Crystal & Space group & Method & Reflectance (450 nm) [%] & Reflectance (550 nm) [%] & Reflectance (633 nm) [%] & Reflectance (650 nm) [%] \\
\hline
Sr2Au3As & Fmmm & r2SCAN & 43 & 49 & 52 & 53 \\
Ce$_3$CBi & Pm-3m, no. 221 & r2SCAN & 38 & 34 & 33 & 33 \\
MnCo2 & Cmcm & r2SCAN & 51 & 53 & 54 & 54 \\
Sn$_4$InZn$_3$Sr$_2$ & P-4m2, no. 115 & r2SCAN & 61 & 57 & 57 & 56 \\
Zr$_7$Mg & Fm-3m, no. 225 & r2SCAN & 52 & 55 & 60 & 62 \\
Pt$_4$Ba$_3$Sb$_4$ & Immm, no. 71 & r2SCAN+rVV10 & 39 & 43 & 51 & 52 \\
AgAuZn5 & P4/mmm & r2SCAN & 79 & 83 & 81 & 80 \\
IrNi$_2$Sr$_2$ & Immm, no. 71 & r2SCAN & 48 & 49 & 51 & 51 \\